| formula | symmetry | functional | energy of formation [eV/atom] |
|---|---|---|---|
| tetragonal Ag1 Au1 Cl6 Cs2 | I4/mcm | r2SCAN+rVV10 | -1.28 |
| monoclinic Ca2 Ga1 Ni3 | C2/m | r2SCAN meta-GGA | -0.27 |